Simulation summary

Sn (tin) in #141 (β-Sn-type lattice, uniaxial tension in the [001] direction, transverse and shear stresses relaxed) was studied in r²SCAN (remark: past the first instability in r2SCAN), where its lateral strain ε$_{lat}$ normal to the plane containing the load axis and [100] at 20% longitudinal tensile strain equals -4.5 %. Within r²SCAN, C on Si's site next to interstitial F in 4H-SiC in P63mc (on the hexagonal site of Si, net spin 1 μB at charge 0 and 0 μB at charge -1, in a metastable form at charge -1) (remark: one charge is never the lowest (negative U); the pair isn't bound at some charges; such barriers missed their lab check, and real ones can be far lower) is found to have a height of the crossing point above the initial-state minimum in the configuration coordinate diagram, electron capture at q = 0 of 0.09 eV.